{"formula": "HfSiO4 (hafnium silicate)", "sg": "I41/amd, No. 141", "case": "Cu-for-Hf substitution (Cu(Hf)), charge -2, spin 1/2, about C2v symmetry, nucleus: Si with 4 O at 1.62 to 1.64 Å, 3.51 Å from the atom with the most spin, mean of 2 alike", "xc": "HSE06", "spin density integrated over the atom's Voronoi cell [electrons]": 0.003, "site-projected net spin of s character (PAW sphere) [electrons]": 0.001, "site-projected net spin of p character (PAW sphere) [electrons]": 0.002, "Nd↑ − Nd↓ in the atom's PAW sphere [electrons]": 0.001}
{"formula": "amorphous InGaZnO4", "case": "12 non-hydroxyl O atoms (those within 4 Å of the defect) at interstitial H (charge +1; as a hydroxyl; nearest metals Ga at 2.6 Å, In at 2.7 Å, In at 2.7 Å, Ga at 3.0 Å and Zn at 3.4 Å)", "xc": "r2SCAN", "remark": "not checked against measurements; a learned potential made the glass; includes a lasting rearrangement of the glass; without the cell's charged background, about 0.2 eV higher per unit of positive charge", "average initial-state O 1s core-level binding energy shift relative to the same atoms in the defect-free structure [eV]": -0.10}